## a-HfO2 slab with 6.7 surface OH per nm², methanesulfonic acid adsorbed, 10 Pa gas pressure, 1.19 nm² cell
transition-state theory on ωB97M-V//r2SCAN+rVV10 results
remark: not checked against measurements; one patch of a glass that a learned potential made
log10 of the equilibrium fractional coverage of the molecular (non-dissociated) precursor state at 250 °C, ignoring its reactions: -2.4

## non-crystalline In–Ga–Zn oxide with [In]:[Ga]:[Zn] = 2:1:1, In atom (bonded to 5 O; 3.81 Å from the defect) at an O vacancy holding one H (charge +1; as H on metal; the missing O was bonded to 1 Ga and 2 Zn; nearest metals Ga at 1.9 Å, Zn at 2.0 Å, Zn at 2.8 Å, Zn at 3.0 Å and Zn at 3.3 Å)
r²SCAN results
remark: such values missed their lab check, which had only other elements; a learned potential made the glass
¹¹⁵In quadrupolar coupling constant C_Q: 287 MHz
η (EFG): 0.73

## atomic Ru adsorbed on Ru(0001) precovered with 9.8 O per nm², 1.02 nm² cell
rev-vdW-DF2 results
remark: the layer rearranges into a higher form than its reference, and a lower one may exist
minimum Ru(ads)-Ru(surf) bond distance: 2.31 Å

## initially bare Ge(100), with buckled dimers (p(2×2)), after adsorbing 3.1 O per nm², reaction H2O(g) → O(surface) + H2(g), 1.28 nm² cell
rev-vdW-DF2//r2SCAN+rVV10 results
remark: r2SCAN+rVV10 missed its lab check on metals; a rebuilt layer, which a real surface needn't reach
coverage-averaged reaction energy, 0 → this coverage: -0.20 eV